With r²SCAN+U, we obtain for the (100) surface of BiCu3Fe4O12 (space group Im-3) an E$_{vac}$ − E$_{VBM}$ of 5.93 eV. With DFT-r2SCAN, we obtain for the (221) surface of cubic trimanganese silicide (Mn$_3$Si) (space group Pm$\bar{3}$n) a surface energy of 1.48 J/m^2.